Computed values

In2 Mg15 Sr2 (R-3m, no. 166) | DFT (r2SCAN) | absorption cross section per particle volume (C_abs/V) for a small sphere immersed in water, 400 to 700 nm: 9.0 μm²/μm³ | absorption cross section per particle volume (C_abs/V) for a small sphere immersed in water, 700 to 1350 nm: 2.4 μm²/μm³